Simulation summary

Within PBEsol, Al5InAsSb5 (P3m1) (+3% biaxial strain in the (11-20) plane, other dimensions held) is found to have a minimum optical phonon frequency ω_min at the Γ point (imaginary modes negative) of 30.58 cm-1.
Within r2SCAN+rVV10, TiHfSe2Te2 (Pm) (+1.5% biaxial strain in the (100) plane, other dimensions held) is found to have a calculated Eg of 0.00 eV.
Al2Fe7 (P-3m1) was studied in CHGNet 0.3.0 (machine-learned potential), where its minimum optical phonon frequency ω_min at the Γ point (imaginary modes negative) equals 66.52 cm-1.
Within PBEsol, V2Ru3Zn (P4/mmm) is found to have a resistivity–mean free path product in the basal plane of 10.96 10⁻¹⁶ Ω m², a bulk resistivity × MFP, c direction of 81.00 10⁻¹⁶ Ω m², a Poisson's ratio (Voigt–Reuss–Hill average) of 0.302, a longitudinal sound velocity vl (polycrystalline) of 6.320 km/s, a shear sound speed (polycrystalline) of 3.368 km/s and a θD from elastic constants of 474.5 K.